First-principles data

neptunium diantimonide [Cmce], (110) face, t_film = 8.6 Å; SOGGA; near-Fermi-level density of states (DOS, window half-width ≈ 0.4 eV): 2.419 states/eV per atom; degree of spin polarisation around EF: 81.19 %; highest spin moment of any atom: 3.864 Bohr magnetons
Al1 As3 Ga2 [Cc], (010) face, t_film = 3.5 Å; HSE; surface energy γ: 0.50 J/m^2
Ag1 S1 Sc1 Se2 Sr1 [Cmcm], neutral Li at an interstitial site, 36-atom supercell, referenced to the pure elements; HSE (remark: doubtful: it includes the strain energy of another functional's geometry); defect formation energy: 0.23 eV
A15 V3Au, As-for-Au substitution, on 1 of 8 sublattice sites; HSE; near-Fermi-level density of states (DOS, window half-width ≈ 0.4 eV): 0.680 states/eV per atom
C2 N4 Nb3 Ti3 [Pm], neutral C-site vacancy (next to 4 Nb and 2 Ti), 24-atom supercell, referenced to the pure elements; BEEF-vdW (remark: doubtful: it includes the strain energy of another functional's geometry); defect formation energy: 0.31 eV
MgCd3Sn2O8 [Pm]; TASK (remark: doubtful); orientationally averaged effective hole mass (harmonic average): 2.435 m0
UReB3 [P63/mmc], Zr substituting for U, 1 in 6; r²SCAN; near-Fermi-level density of states (DOS, window half-width ≈ 0.4 eV): 0.504 states/eV per atom
Ge7 Si2 Sn3 [P3m1], neutral Ge-on-Sn antisite (next to 1 Si and 3 Sn), 36-atom supercell, referenced to the pure elements; HSE (remark: doubtful: it includes the strain energy of another functional's geometry); defect formation energy: -0.49 eV
Ba1 Ga1 Mg1 Sn2 [I-4m2], (100) face, t_film = 7.0 Å; MS0; near-Fermi-level density of states (DOS, window half-width ≈ 0.2 eV): 0.450 states/eV per atom
B2 Cu1 Ir5 Mg2 [P4/mbm], Pt-for-Ir substitution (4-fold site), on 1 of 20 sublattice sites; r2SCAN+SOC (remark: doubtful: it includes the strain energy of another functional's geometry); ΔE_sub: -0.12 eV
Al1 As2 B1 [P-4m2], C-for-B substitution, on 1 of 8 sublattice sites; r2SCAN+D3(BJ)-ATM (remark: doubtful); net μ_spin per cell: 0.333 Bohr magnetons; highest spin moment of any atom: 0.045 Bohr magnetons
Ba3Au2Zn2P4 [P-3m1], neutral Au vacancy, 33-atom cell, from the pure elements; PET-OMat-S (machine-learned potential); defect formation energy: 0.75 eV
Cs1 Rb1 Te3 [Cc], Sb-for-Te substitution (5-fold site), on 1 of 18 sublattice sites; HSE; computed width of the largest electronic gap close to EF: 0.751 eV; computed energy gap between occupied and unoccupied states: 0.751 eV; net μ_spin per cell: 1 Bohr magnetons; highest spin moment of any atom: 0.357 Bohr magnetons
Al3 In1 N4 [R3m], (11-20) face, t_film = 4.8 Å; HSEsol+SOC; ionization potential: 5.73 eV
Ga1 Pd1 Sc1 [P-62m], (10-10) face, t_film = 18.9 Å; r²SCAN; work function φ: 3.81 eV
Al1 Ge1 La1 O5 [C2/c], neutral La-site vacancy, supercell size: 32 atoms; DFT-LDA; net μ_spin per cell: 1.021 Bohr magnetons; highest spin moment of any atom: 0.581 Bohr magnetons